formula; symmetry; system; method; result
rutile germanium oxide (100); -; 13.3 Å film; PBEsol; electron affinity (EA) 6.47 eV
WNb; Cmmm; -; WC; "DOS near EF (about ±0.2 eV) 0.585 states/eV per atom; ⟨vF⟩ 7.944 10⁵ m/s"